DFT results

F8 K1 Pb1 Rb2 [P2/m, #10] by r²SCAN -> mean Bader basin volume (Rb) 25.9 Å³, mean Bader basin volume (K) 19.9 Å³, mean Bader basin volume (Pb) 13.2 Å³, mean Bader basin volume (F) 17.0 Å³